Calculated properties

DFT-PBEsol predicts that the (10-10) surface of 2H-zinc(II) selenide (3.5 Å slab) has a surface energy γ of 0.31 J m-2. As measured, ZnSe (F-43m) has a surface energy of 0.6 J/m² ((110) face, fracture energy, fracture experiments). DFT-PBE gives the (10-10) surface of cobalt nickel silicide (Co2NiSi6) [No. 164] (9.8 Å slab) a surface energy γ of 1.83 J m-2. MACE-MPA-0 (machine-learned potential) gives the (110) surface of roquesite (copper indium sulfide) (5.8 Å slab) a surface energy γ of 0.41 J m-2. PET-OMat-S (machine-learned potential) gives the (100) surface of Fe-Co-Ni compound FeCoNi [No. 107] (3.7 Å slab) a surface energy γ of 2.42 J m-2. SCAN predicts that the (001) surface of rock-salt SnTe [Fm-3m] (12.6 Å film) (remark: doubtful: it includes the strain energy of another functional's geometry) has a surface energy γ of 0.18 J m-2. DFT (r2SCAN) predicts that the (10-10) surface of niobium nitride (Nb2N3) [No. 164] (7.8 Å slab) has a surface energy γ of 2.10 J m-2. DFT (LDA) predicts that the (11-20) surface of scandium aluminum nitride (ScAlN2) [No. 156] (10.0 Å slab) (remark: doubtful: it includes the strain energy of another functional's geometry) has a surface energy γ of 1.68 J m-2. DFT-PBEsol gives the (001) surface of C49-titanium disilicide (8.9 Å slab) (remark: doubtful: it includes the strain energy of another functional's geometry) a surface energy γ of 1.85 J m-2. EAM (force field) gives the (0001) surface of Fe2Ni [P-3m1] (9.8 Å film) a surface energy γ of 1.89 J m-2. PET-MAD-S 1.6 (machine-learned potential) gives the (11-20) surface of Ga2AlAs3 [P3m1] (4.1 Å film) a surface energy γ of 0.60 J m-2. DFT-PBEsol gives the (001) surface of cobalt palladium silicide (CoPdSi2) [No. 4] (4.6 Å slab) a surface energy γ of 1.21 J m-2. DFT-PBEsol gives the (100) surface of CuIn2PS2 [No. 119] (8.0 Å slab) a surface energy γ of 0.56 J m-2.